Simulation summary

| compound | space group | theory | formation energy [eV/atom] |
|---|---|---|---|
| La1 Ni2 Si2 | I4/mmm | PBE | -0.78 |